Relaxed structures from a DFT study of interstitial H in amorphous In-Sc oxide (In:Sc = 5:1)

They can include metastable forms and reference structures, such as a clean host or a free molecule. Learned potentials proposed many of the starting structures, and made any amorphous part.

A periodic cell (HIn50O90Sc10, charge +1), relaxed in HSE06:
151
Lattice="12.4882 0 0 0 12.4882 0 0 0 12.4882" pbc="T T T"
Sc 8.791 10.721 0.028
In 4.202 1.564 0.193
O 5.721 12.478 0.161
In 1.15 0.82 0.376
O 11.534 0.037 0.461
O 11.403 7.01 0.775
In 7.178 7.479 0.83
O 7.032 5.248 1.026
O 1.509 11.195 1.028
In 0.867 7.826 1.127
O 10.283 9.653 1.14
In 7.294 1.135 1.157
O 9.172 2.229 1.195
Sc 5.837 10.608 1.158
O 11.387 3.745 1.426
O 0.93 5.64 1.39
O 2.892 7.534 1.462
O 5.491 8.571 1.601
O 7.792 11.439 1.637
O 2.977 0.918 1.724
In 9.248 4.428 1.674
In 2.928 5.275 1.673
In 12.01 10.834 1.812
In 10.949 1.569 1.917
O 5.5 2.255 1.889
O 0.452 1.487 2.25
O 8.284 7.928 2.483
In 10.407 7.962 2.514
In 6.123 4.129 2.59
O 0.034 8.902 2.708
In 2.891 11.578 2.662
O 4.633 5.619 2.861
O 5.127 11.559 2.877
O 10.59 12.015 2.89
In 12.4 4.691 2.967
O 10.417 5.792 2.954
In 4.145 7.882 3.175
O 2.252 4.041 3.311
O 7.511 1.063 3.373
In 2.015 2.002 3.417
O 8.057 3.941 3.4
O 0.834 11.476 3.618
In 8.584 11.717 3.605
O 3.257 9.818 3.794
In 5.383 1.233 3.906
O 10.939 2.342 3.983
O 3.263 0.638 4.34
In 11.79 0.216 4.513
O 5.347 3.422 4.479
In 7.804 8.177 4.488
In 8.917 2.289 4.566
O 2.901 6.949 4.591
O 5.636 8.324 4.553
O 10.046 8.286 4.562
In 1.317 9.742 4.617
O 7.487 10.366 4.742
In 5.265 10.582 4.73
In 3.758 4.938 4.812
O 12.268 5.004 4.959
O 9.61 0.304 5.141
In 10.258 5.887 5.058
O 0.733 1.635 5.271
O 8.15 6.19 5.266
In 6.992 4.443 5.607
O 5.604 0.134 5.675
O 0.437 8.357 5.776
Sc 11.818 3.203 5.877
O 9.947 3.995 5.953
O 11.772 11.189 6.094
O 7.693 2.541 6.231
In 2.281 0.475 6.276
O 5.281 5.552 6.31
Sc 1.779 6.923 6.292
Sc 11.012 8.83 6.267
O 2.416 5.011 6.376
O 2.113 10.817 6.423
In 5.301 7.703 6.579
O 7.381 8.223 6.702
O 5.294 9.989 6.738
H 7.706 0.698 6.786
O 3.308 2.184 6.856
O 10.465 6.983 6.916
O 9.514 10.039 7.02
In 7.403 10.339 6.988
In 10.151 12.253 7.042
O 10.765 1.867 7.347
O 3.289 8.038 7.295
In 5.141 1.158 7.425
Sc 8.546 6.749 7.414
O 7.953 12.429 7.355
O 7.626 4.973 7.65
O 0.222 3.814 7.737
In 9.067 3.301 7.793
Sc 2.441 3.677 7.795
In 0.49 10.85 7.828
In 3.622 10.152 8.01
O 0.812 0.421 8.064
O 3.654 12.298 8.138
O 5.636 2.953 8.283
Sc 5.743 4.966 8.432
O 1.16 6.744 8.4
O 11.786 9.264 8.441
O 5.498 7.052 8.709
In 12.203 2.11 8.904
In 12.025 5.483 8.993
O 10.029 4.82 9.063
In 3.36 6.871 9.082
In 9.75 9.604 9.074
O 10.29 11.902 9.071
O 3.585 4.808 9.157
O 7.714 10.327 9.151
O 8.498 7.65 9.275
O 1.877 10.129 9.355
O 8.46 2.14 9.467
O 1.861 2.563 9.485
O 6.126 0.398 9.581
In 2.318 0.56 9.588
In 8.199 12.441 9.552
O 4.928 9.758 9.672
In 0.693 8.279 9.857
In 6.636 8.543 10.012
In 6.392 2.446 10.154
O 6.894 4.815 10.223
O 11.481 7.055 10.382
In 8.824 5.825 10.51
O 11.185 1.796 10.669
O 0.602 4.716 10.756
O 2.669 7.753 10.761
In 5.218 11.434 10.832
O 0.758 12.261 10.913
Sc 2.545 3.898 10.965
O 10.223 10.14 11.027
Sc 11.135 12.253 10.977
O 3.418 0.001 11.209
O 4.684 3.048 11.269
In 9.33 2.457 11.447
O 9 0.031 11.541
O 5.855 7.192 11.607
In 2.072 10.596 11.566
In 5.685 4.926 11.882
In 10.668 8.316 11.874
O 0.534 9.059 11.9
O 7.299 2.482 12.004
O 9.734 4.546 11.997
O 8.769 7.345 11.97
O 7.012 9.917 11.969
O 2.194 2.529 12.307
In 11.853 5.096 12.326
O 3.667 5.269 12.268
In 4.086 8.064 12.285
O 4.032 10.155 12.392

A periodic cell (HIn50O90Sc10, charge +1), relaxed in r2SCAN:
151
Lattice="12.4882 0 0 0 12.4882 0 0 0 12.4882" pbc="T T T"
Sc 8.815 10.748 0.072
In 4.2 1.573 0.16
O 5.726 12.48 0.19
In 1.145 0.804 0.342
O 11.503 12.484 0.445
O 11.401 6.97 0.759
In 7.186 7.556 0.825
O 7.007 5.295 1.037
O 1.52 11.185 0.998
In 7.291 1.152 1.148
In 0.875 7.751 1.117
O 9.15 2.263 1.238
O 10.292 9.643 1.169
Sc 5.865 10.614 1.225
O 11.401 3.689 1.316
O 0.918 5.565 1.413
O 2.897 7.497 1.486
In 9.212 4.471 1.624
O 5.481 8.555 1.643
O 2.977 0.936 1.699
O 7.823 11.467 1.676
O 5.475 2.309 1.845
In 2.913 5.244 1.764
In 12.037 10.804 1.817
In 10.955 1.549 1.88
O 0.443 1.338 2.262
O 8.294 7.933 2.508
In 10.418 7.93 2.512
In 6.057 4.187 2.578
In 2.898 11.593 2.639
O 0.041 8.829 2.702
O 10.4 5.748 2.94
O 5.217 11.667 2.869
O 10.612 12.013 2.913
In 12.308 4.576 2.971
O 4.516 5.598 3.106
In 4.129 7.849 3.232
O 7.544 1.134 3.362
In 1.964 1.955 3.432
O 2.231 3.986 3.395
O 8.006 4.044 3.414
O 0.866 11.322 3.614
In 8.592 11.772 3.644
O 3.434 9.906 3.724
In 5.373 1.213 3.825
O 11.027 2.582 3.845
O 3.274 0.621 4.312
In 9.019 2.406 4.397
In 11.865 0.086 4.536
O 5.451 3.325 4.475
O 2.447 7.508 4.479
In 7.824 8.211 4.519
In 1.455 9.48 4.457
O 10.096 8.245 4.585
O 5.643 8.277 4.593
In 5.284 10.612 4.723
O 7.512 10.374 4.752
In 3.72 4.427 5.03
O 12.272 5.024 4.981
O 9.658 0.466 5.107
In 10.303 5.923 5.075
O 0.679 1.589 5.252
O 8.199 6.242 5.289
In 7.023 4.524 5.511
O 5.643 0.157 5.612
Sc 11.811 3.192 5.849
O 9.881 3.973 5.906
O 0.415 8.64 6.018
H 7.301 1.661 6.079
O 7.75 2.52 6.128
O 11.627 11.239 6.152
In 2.433 0.603 6.296
O 5.267 5.479 6.295
Sc 1.738 7.099 6.317
Sc 10.974 8.9 6.306
O 3.094 2.638 6.404
O 2.462 5.281 6.395
O 2.198 10.894 6.384
In 5.326 7.68 6.606
O 5.311 10.026 6.743
O 7.403 8.214 6.76
O 10.516 6.973 6.982
In 9.978 12.342 7.048
O 9.47 10.073 7.056
In 7.388 10.356 7.058
O 3.322 8.087 7.302
O 10.758 1.913 7.377
Sc 8.579 6.696 7.454
O 7.762 12.44 7.466
In 5.639 0.807 7.583
O 7.616 4.883 7.572
O 0.18 3.873 7.701
In 0.517 10.846 7.691
In 9.115 3.308 7.832
Sc 2.334 3.83 7.76
O 0.877 0.452 8.027
In 3.608 10.218 7.958
O 3.729 12.479 8.028
O 5.648 2.815 8.21
Sc 5.703 4.862 8.366
O 1.165 6.799 8.422
O 11.772 9.328 8.501
O 5.514 6.997 8.69
In 12.246 2.121 8.901
In 11.969 5.574 8.918
O 9.978 4.893 9.014
O 3.602 4.826 9.147
In 3.369 6.905 9.086
In 9.751 9.612 9.111
O 10.273 11.936 9.071
O 8.499 7.614 9.29
O 1.895 10.189 9.328
O 7.703 10.259 9.262
O 1.902 2.59 9.414
O 8.45 2.146 9.471
In 2.355 0.571 9.567
O 4.906 9.754 9.638
In 8.204 12.407 9.585
O 6.124 0.367 9.709
In 0.678 8.327 9.855
In 6.611 8.492 9.968
In 6.392 2.47 10.156
O 6.874 4.796 10.173
O 11.452 7.073 10.374
In 8.805 5.842 10.533
O 11.208 1.82 10.675
O 0.607 4.731 10.671
O 2.666 7.782 10.784
Sc 2.546 3.918 10.942
In 5.24 11.348 10.913
Sc 11.156 12.25 10.949
O 0.765 12.283 10.892
O 10.237 10.187 11.06
O 4.655 3.06 11.222
O 3.434 12.466 11.192
In 9.33 2.443 11.454
In 2.089 10.582 11.54
O 8.981 0.085 11.581
O 5.861 7.191 11.589
In 5.686 4.931 11.863
In 10.688 8.338 11.888
O 0.513 9.057 11.913
O 7.282 2.554 12.022
O 9.715 4.547 11.966
O 8.788 7.355 12.004
O 7.028 9.905 12.061
O 2.167 2.529 12.264
In 11.876 5.071 12.274
O 3.681 5.262 12.343
In 4.089 8.039 12.325
O 4.048 10.145 12.422

A periodic cell (HIn50O90Sc10, charge +1), relaxed in HSE06:
151
Lattice="12.4882 0 0 0 12.4882 0 0 0 12.4882" pbc="T T T"
Sc 8.856 10.744 0.105
In 4.206 1.57 0.174
O 5.733 12.456 0.176
In 1.154 0.798 0.351
O 11.507 12.479 0.454
O 11.42 6.967 0.747
In 7.195 7.627 0.783
O 6.977 5.295 1.025
O 1.527 11.193 1.011
In 0.878 7.753 1.1
In 7.299 1.15 1.159
O 9.168 2.246 1.24
O 10.318 9.629 1.165
Sc 5.885 10.624 1.219
O 11.39 3.7 1.349
O 0.92 5.572 1.446
O 2.897 7.5 1.468
In 9.204 4.455 1.617
O 5.459 8.568 1.635
O 2.984 0.934 1.71
O 7.842 11.509 1.678
O 5.493 2.299 1.848
In 2.912 5.258 1.778
In 12.043 10.809 1.821
In 10.959 1.538 1.903
O 0.451 1.375 2.239
O 8.283 7.95 2.491
In 10.404 7.927 2.502
In 6.055 4.193 2.57
O 0.05 8.828 2.679
In 2.893 11.609 2.665
O 10.381 5.761 2.936
O 5.22 11.663 2.88
O 10.62 12.008 2.929
In 12.289 4.608 2.974
O 4.516 5.605 3.097
In 4.135 7.863 3.219
O 7.54 1.135 3.373
In 1.949 1.958 3.442
O 2.263 3.972 3.398
O 8.005 4.036 3.393
O 0.855 11.313 3.621
O 3.422 9.919 3.731
In 8.587 11.783 3.655
In 5.369 1.219 3.823
O 11 2.553 3.864
O 3.267 0.64 4.319
In 9.001 2.397 4.4
In 1.435 9.441 4.4
O 5.448 3.339 4.462
O 2.464 7.514 4.472
In 7.817 8.219 4.498
In 11.857 0.064 4.559
O 5.637 8.287 4.591
O 10.086 8.26 4.562
O 7.513 10.376 4.749
In 5.291 10.623 4.727
In 3.718 4.425 5.028
O 12.235 4.998 4.969
O 9.646 0.453 5.118
In 10.277 5.918 5.07
O 0.663 1.573 5.25
O 8.18 6.249 5.273
In 7.021 4.536 5.508
O 5.646 0.194 5.619
Sc 11.781 3.179 5.843
O 9.864 3.973 5.912
H 7.186 1.749 6.01
O 0.412 8.622 5.975
O 7.722 2.547 6.103
O 11.615 11.243 6.175
In 2.436 0.615 6.306
O 5.272 5.474 6.298
Sc 1.76 7.121 6.319
Sc 10.973 8.897 6.292
O 3.067 2.649 6.409
O 2.463 5.294 6.383
O 2.199 10.926 6.422
In 5.317 7.675 6.591
O 5.311 10.048 6.738
O 7.377 8.217 6.751
O 10.472 6.994 6.941
O 9.466 10.049 7.064
In 7.39 10.341 7.071
In 9.961 12.34 7.055
O 3.334 8.093 7.307
O 10.742 1.913 7.377
Sc 8.559 6.72 7.443
O 7.762 12.407 7.489
In 5.65 0.804 7.598
O 7.623 4.895 7.578
O 0.166 3.87 7.708
In 0.521 10.863 7.698
In 9.118 3.326 7.842
Sc 2.313 3.844 7.752
O 3.733 0.013 8.048
O 0.871 0.459 8.044
In 3.611 10.234 7.957
O 5.671 2.807 8.224
Sc 5.709 4.852 8.362
O 1.171 6.791 8.421
O 11.792 9.341 8.486
O 5.506 6.987 8.673
In 12.234 2.116 8.887
O 10.007 4.88 9.04
In 11.999 5.554 8.973
O 3.599 4.818 9.137
In 3.371 6.889 9.073
In 9.774 9.631 9.111
O 10.271 11.924 9.071
O 8.481 7.582 9.294
O 1.908 10.192 9.335
O 7.721 10.236 9.283
O 1.893 2.603 9.405
O 8.457 2.148 9.467
In 2.344 0.594 9.573
O 4.942 9.784 9.618
In 8.206 12.398 9.595
O 6.139 0.369 9.714
In 0.701 8.338 9.844
In 6.601 8.469 9.926
In 6.404 2.473 10.169
O 6.858 4.789 10.189
O 11.484 7.109 10.346
In 8.794 5.807 10.53
O 11.21 1.803 10.657
O 0.609 4.732 10.717
O 2.696 7.771 10.761
Sc 2.56 3.897 10.948
In 5.193 11.382 10.888
O 0.769 12.28 10.906
Sc 11.157 12.246 10.956
O 10.254 10.161 11.066
O 3.424 0 11.187
O 4.68 3.056 11.247
In 9.344 2.419 11.452
In 2.076 10.595 11.547
O 9.012 0.055 11.563
O 5.847 7.214 11.576
In 5.665 4.963 11.866
In 10.679 8.307 11.872
O 0.556 9.049 11.904
O 7.316 2.49 12.013
O 9.722 4.518 11.97
O 8.816 7.287 12.012
O 2.181 2.493 12.238
O 7.117 9.814 12.189
In 11.875 5.051 12.309
In 4.085 8.065 12.318
O 3.661 5.22 12.358
O 4.056 10.157 12.38

A periodic cell (HIn50O90Sc10, charge +1), relaxed in r2SCAN:
151
Lattice="12.4882 0 0 0 12.4882 0 0 0 12.4882" pbc="T T T"
Sc 8.791 10.709 0.001
O 5.714 0.018 0.18
In 4.171 1.584 0.167
In 1.097 0.824 0.38
O 11.477 12.482 0.509
O 11.425 6.916 0.695
In 7.183 7.501 0.846
In 0.897 7.741 0.984
O 1.506 11.186 0.985
In 7.282 1.158 1.111
O 7.011 5.28 1.061
O 9.174 2.23 1.194
O 10.28 9.619 1.165
Sc 5.832 10.607 1.18
O 0.967 5.564 1.332
O 11.439 3.634 1.488
O 2.903 7.51 1.47
O 5.499 8.555 1.638
O 7.795 11.401 1.603
O 2.928 0.939 1.68
In 9.234 4.423 1.662
In 2.964 5.264 1.737
O 5.454 2.321 1.841
In 12.013 10.779 1.811
In 10.897 1.499 1.994
O 0.404 1.25 2.398
O 8.306 7.884 2.512
In 10.427 7.896 2.49
In 6.086 4.178 2.615
O 0.05 8.762 2.624
In 2.906 11.583 2.628
O 5.194 11.632 2.835
O 10.443 5.748 2.931
In 12.443 4.722 2.966
O 4.539 5.605 3.099
O 10.587 11.938 3.061
In 4.149 7.826 3.225
O 7.536 1.066 3.278
In 2.012 2.01 3.403
O 2.219 4.045 3.363
O 8.046 3.977 3.396
In 8.543 11.64 3.534
O 0.899 11.238 3.569
O 3.434 9.864 3.698
In 5.396 1.196 3.803
O 10.856 2.089 4.121
O 3.301 0.655 4.271
In 1.435 9.345 4.293
O 2.439 7.438 4.445
In 12.073 0.148 4.452
O 5.427 3.327 4.467
In 7.819 8.14 4.519
In 8.82 2.33 4.555
O 5.64 8.221 4.604
O 10.12 8.183 4.58
O 7.496 10.29 4.714
In 5.28 10.567 4.706
O 12.226 4.91 4.962
In 3.721 4.466 5.052
In 10.278 5.862 5.067
O 9.039 0.257 5.33
O 0.81 1.664 5.268
O 8.184 6.174 5.298
O 5.634 0.084 5.55
In 6.979 4.473 5.631
H 8.212 0.247 5.879
Sc 11.789 3.113 5.876
O 9.879 3.937 5.917
O 0.463 8.704 5.987
O 11.69 11.367 6.07
In 2.579 0.671 6.299
O 7.584 2.538 6.258
O 5.236 5.491 6.344
Sc 11.007 8.845 6.295
O 3.174 2.72 6.418
O 2.404 5.309 6.379
Sc 1.791 7.163 6.362
O 2.313 10.982 6.388
In 5.348 7.689 6.642
O 7.45 8.188 6.75
O 5.361 9.981 6.731
O 10.574 6.932 6.981
O 9.542 10.067 7.04
In 7.433 10.314 7.053
In 10.131 12.296 7.101
O 3.342 8.131 7.322
In 5.875 1.025 7.383
O 10.754 1.865 7.372
Sc 8.61 6.686 7.476
O 7.773 12.384 7.472
In 0.609 10.881 7.598
O 0.161 3.868 7.718
O 7.597 4.961 7.67
In 9.031 3.28 7.804
Sc 2.329 3.875 7.768
O 3.87 0.115 8.004
O 0.911 0.487 8.026
In 3.696 10.327 7.953
O 5.616 2.896 8.272
Sc 5.691 4.918 8.444
O 1.169 6.832 8.424
O 11.826 9.409 8.409
O 5.515 7.046 8.735
In 12.254 2.129 8.923
In 11.937 5.615 8.896
O 9.97 4.855 9.033
In 3.375 6.97 9.122
In 9.809 9.558 9.104
O 10.293 11.932 9.117
O 3.568 4.884 9.17
O 7.769 10.235 9.24
O 8.509 7.606 9.297
O 1.94 10.25 9.312
O 1.909 2.623 9.431
In 2.415 0.606 9.523
O 8.445 2.131 9.48
O 4.931 9.785 9.636
In 8.214 12.385 9.58
O 6.168 0.385 9.683
In 0.676 8.403 9.802
In 6.643 8.526 10.016
In 6.366 2.446 10.173
O 6.879 4.802 10.224
O 11.378 7.241 10.198
In 8.803 5.818 10.541
O 11.219 1.826 10.702
O 0.571 4.784 10.677
O 2.645 7.835 10.814
In 5.255 11.401 10.878
O 0.765 12.33 10.912
Sc 2.523 3.939 10.954
Sc 11.171 12.251 10.977
O 10.253 10.173 11.054
O 3.438 0.011 11.18
O 4.622 3.059 11.236
In 9.324 2.431 11.444
In 2.093 10.628 11.519
O 8.976 0.069 11.587
O 5.864 7.187 11.609
In 5.691 4.906 11.898
In 10.685 8.311 11.87
O 0.484 9.095 11.87
O 7.274 2.591 12.028
O 9.751 4.525 12.012
O 8.777 7.347 12.002
O 6.988 9.917 11.967
O 2.089 2.587 12.317
In 11.885 4.939 12.33
O 3.684 5.284 12.313
In 4.109 8.071 12.321
O 4.049 10.177 12.418

A periodic cell (HIn50O90Sc10, charge +1), relaxed in HSE06:
151
Lattice="12.4882 0 0 0 12.4882 0 0 0 12.4882" pbc="T T T"
O 5.713 0.018 0.19
In 4.172 1.574 0.179
In 1.104 0.806 0.392
O 11.487 12.477 0.512
O 11.429 6.924 0.685
In 7.167 7.484 0.84
O 6.932 5.288 1.043
In 0.896 7.75 0.973
O 1.509 11.186 0.996
In 7.282 1.161 1.126
O 10.288 9.611 1.149
O 9.202 2.202 1.191
Sc 5.839 10.618 1.179
O 0.963 5.586 1.363
O 11.447 3.645 1.511
O 2.906 7.52 1.453
O 5.497 8.566 1.628
O 7.806 11.412 1.599
O 2.93 0.936 1.694
In 9.276 4.385 1.669
In 2.958 5.288 1.753
In 12.011 10.778 1.808
O 5.463 2.315 1.855
In 10.906 1.481 2.009
O 0.408 1.253 2.397
O 8.291 7.881 2.497
In 10.409 7.899 2.478
In 6.085 4.18 2.612
O 0.046 8.765 2.601
In 2.897 11.592 2.651
O 5.189 11.626 2.845
O 10.443 5.761 2.933
In 12.444 4.744 2.977
O 4.531 5.608 3.099
O 10.589 11.933 3.069
In 4.15 7.84 3.217
O 7.536 1.064 3.284
O 8.058 3.96 3.348
In 2.002 2.011 3.411
O 2.227 4.034 3.36
In 8.54 11.649 3.536
O 0.889 11.224 3.573
O 3.421 9.873 3.706
In 5.395 1.2 3.809
O 10.841 2.073 4.13
O 3.295 0.67 4.279
In 1.417 9.315 4.256
O 2.447 7.443 4.435
In 12.076 0.134 4.459
O 5.436 3.346 4.464
In 7.811 8.144 4.502
In 8.813 2.333 4.552
O 5.634 8.227 4.602
O 10.101 8.206 4.553
O 7.491 10.295 4.701
In 5.282 10.577 4.71
O 12.206 4.896 4.956
In 3.725 4.464 5.053
In 10.261 5.864 5.065
O 9.026 0.257 5.34
O 0.801 1.651 5.266
O 8.167 6.171 5.28
O 5.618 0.105 5.559
In 6.976 4.482 5.646
H 8.204 0.249 5.889
Sc 11.773 3.11 5.876
O 9.887 3.948 5.925
O 0.449 8.67 5.942
O 11.695 11.386 6.09
O 7.607 2.571 6.247
In 2.58 0.68 6.307
Sc 10.999 8.846 6.273
O 3.157 2.728 6.42
O 2.413 5.317 6.37
O 5.241 5.489 6.354
Sc 1.8 7.17 6.357
O 2.309 11.008 6.433
In 5.343 7.694 6.634
O 7.434 8.198 6.73
O 5.357 9.993 6.726
O 10.52 6.963 6.939
O 9.54 10.069 7.03
In 7.434 10.312 7.049
In 10.128 12.305 7.098
O 3.348 8.127 7.322
In 5.859 1.01 7.41
O 10.753 1.867 7.372
Sc 8.59 6.716 7.47
O 7.756 12.379 7.473
In 0.607 10.899 7.621
O 0.159 3.865 7.731
O 7.608 4.976 7.682
In 9.037 3.298 7.807
Sc 2.322 3.886 7.763
O 3.865 0.131 8.016
In 3.698 10.334 7.96
O 0.908 0.49 8.055
O 5.649 2.888 8.281
Sc 5.699 4.915 8.443
O 1.169 6.819 8.422
O 11.838 9.411 8.398
O 5.517 7.045 8.722
In 12.253 2.123 8.915
In 11.967 5.586 8.959
O 9.992 4.851 9.062
In 3.384 6.956 9.108
In 9.821 9.59 9.088
O 10.293 11.921 9.106
O 3.573 4.878 9.164
O 7.781 10.232 9.228
O 8.503 7.599 9.303
O 1.944 10.243 9.319
O 1.913 2.63 9.419
In 2.415 0.622 9.535
O 8.458 2.139 9.476
O 4.956 9.812 9.624
In 8.219 12.389 9.572
O 6.184 0.389 9.698
In 0.696 8.404 9.794
In 6.644 8.533 10.005
In 6.382 2.449 10.187
O 6.863 4.8 10.242
O 11.421 7.239 10.207
In 8.787 5.799 10.539
O 11.218 1.806 10.681
O 0.569 4.763 10.72
O 2.674 7.82 10.791
In 5.255 11.413 10.88
O 0.769 12.321 10.925
Sc 2.529 3.91 10.962
O 10.253 10.148 11.048
Sc 11.17 12.247 10.978
O 3.444 0.012 11.17
O 4.646 3.05 11.258
In 9.34 2.413 11.442
In 2.089 10.642 11.523
O 9.007 0.04 11.56
O 5.842 7.208 11.601
In 5.643 4.939 11.883
In 10.666 8.287 11.853
O 0.524 9.088 11.858
O 7.313 2.535 12.022
O 9.754 4.512 12.028
O 8.768 7.316 12.003
O 6.993 9.93 11.971
O 2.102 2.535 12.289
O 3.643 5.234 12.327
In 4.103 8.106 12.31
In 11.881 4.949 12.358
O 4.05 10.191 12.402
Sc 8.795 10.707 12.485

A periodic cell (HIn50O90Sc10, charge +1), relaxed in r2SCAN:
151
Lattice="12.4882 0 0 0 12.4882 0 0 0 12.4882" pbc="T T T"
Sc 8.777 10.732 0.046
In 4.152 1.544 0.161
O 5.698 12.477 0.227
O 11.455 0.001 0.446
In 1.09 0.788 0.378
O 11.391 6.915 0.689
In 7.174 7.463 0.852
In 0.881 7.68 0.992
O 1.483 11.17 1
In 7.273 1.145 1.112
O 7.017 5.241 1.067
O 10.271 9.608 1.149
O 9.118 2.248 1.183
Sc 5.841 10.582 1.244
O 11.398 3.639 1.341
O 0.927 5.517 1.36
O 2.897 7.465 1.469
O 5.497 8.522 1.647
O 2.931 0.923 1.707
In 9.204 4.427 1.653
O 7.794 11.409 1.67
O 5.446 2.311 1.821
In 2.923 5.228 1.774
In 11.995 10.777 1.783
In 10.895 1.526 1.91
O 0.387 1.256 2.327
O 8.296 7.896 2.51
In 10.415 7.886 2.476
In 6.06 4.153 2.625
O 0.034 8.744 2.599
In 2.84 11.573 2.666
O 10.412 5.732 2.924
O 5.152 11.613 2.867
O 10.585 11.971 2.907
In 12.324 4.587 2.951
O 4.528 5.578 3.12
In 4.135 7.812 3.223
O 7.513 1.103 3.327
In 1.928 1.963 3.431
O 2.224 3.986 3.394
O 8.009 4.013 3.44
O 0.819 11.229 3.604
In 8.57 11.745 3.631
In 5.325 1.173 3.74
O 3.382 9.849 3.714
O 10.944 2.529 3.874
In 1.374 9.297 4.248
O 3.234 0.622 4.292
O 2.427 7.408 4.429
In 11.871 0.082 4.503
In 8.94 2.347 4.493
O 5.429 3.273 4.496
In 7.836 8.214 4.514
O 10.153 8.238 4.567
O 5.635 8.266 4.589
O 7.484 10.359 4.745
In 5.234 10.563 4.73
In 3.735 4.432 5.038
O 12.298 5.012 4.952
O 9.629 0.411 5.106
In 10.345 5.936 5.072
O 0.678 1.586 5.252
O 8.247 6.26 5.279
O 5.537 0.117 5.541
In 7.065 4.557 5.539
Sc 11.806 3.187 5.835
O 9.929 4.021 5.937
O 0.491 8.707 6.005
O 11.664 11.261 6.149
O 7.716 2.629 6.186
In 2.499 0.662 6.313
O 5.294 5.489 6.286
Sc 1.771 7.119 6.332
Sc 11.026 8.922 6.3
O 3.1 2.66 6.423
O 2.494 5.298 6.41
O 2.347 11.037 6.505
In 5.339 7.679 6.615
O 7.412 8.214 6.739
O 5.323 9.997 6.752
In 6.302 1.309 6.984
O 10.59 6.979 6.995
O 9.486 10.046 7.03
In 7.394 10.348 7.043
In 10.028 12.34 7.049
O 3.334 8.094 7.308
O 10.757 1.917 7.365
Sc 8.619 6.745 7.441
O 7.847 12.413 7.431
O 7.637 4.989 7.63
O 0.182 3.898 7.688
In 0.589 10.874 7.654
In 9.106 3.34 7.816
Sc 2.333 3.857 7.78
O 0.909 0.489 8.044
In 3.663 10.214 8.015
O 5.648 2.867 8.173
O 3.825 12.487 8.263
Sc 5.731 4.92 8.399
O 1.175 6.816 8.41
O 11.803 9.384 8.45
H 4.677 0.22 8.721
O 5.51 7.02 8.705
In 12.225 2.162 8.892
In 11.947 5.616 8.879
O 10.001 4.841 9.071
In 3.369 6.918 9.107
In 9.778 9.617 9.09
O 10.24 11.933 9.078
O 3.599 4.838 9.171
O 7.711 10.243 9.227
O 8.506 7.617 9.287
O 8.387 2.122 9.427
O 1.879 2.62 9.427
O 1.911 10.182 9.35
In 8.155 12.375 9.572
O 6.074 0.309 9.684
In 2.283 0.604 9.659
O 4.902 9.711 9.691
In 0.67 8.361 9.82
In 6.636 8.489 10.01
In 6.307 2.381 10.107
O 6.868 4.785 10.185
O 11.405 7.168 10.262
In 8.783 5.832 10.522
O 11.165 1.833 10.655
O 0.59 4.769 10.659
O 2.643 7.751 10.82
O 0.722 12.271 10.918
Sc 11.117 12.266 10.943
Sc 2.528 3.923 10.96
In 5.256 11.314 10.96
O 10.213 10.187 11.054
O 4.595 2.994 11.183
O 3.413 12.428 11.226
In 9.267 2.455 11.407
O 8.921 0.082 11.578
O 5.868 7.147 11.607
In 2.087 10.569 11.554
In 5.716 4.808 11.893
In 10.665 8.322 11.859
O 0.489 9.058 11.886
O 7.208 2.575 11.983
O 9.688 4.536 11.982
O 8.75 7.365 11.985
O 6.97 9.949 11.992
O 2.103 2.502 12.251
In 11.847 4.981 12.265
In 4.109 8.019 12.32
O 3.717 5.184 12.372
O 4.034 10.121 12.459
